compound & system & functional & remark & Pb 4f core-level shift with respect to Pb_Si in the 0 charge state [eV] \\
\hline
beta-Si$_3$N$_4$ & Pb atom occupying a Si lattice site, charge -2, atom: Pb with 4 N at 2.23 to 2.59 Å, part of the defect & HSE06 ΔSCF on r²SCAN geometries & such values missed their lab check, which had only other elements; the frozen core may make Pb's shifts too large & -2.16 \\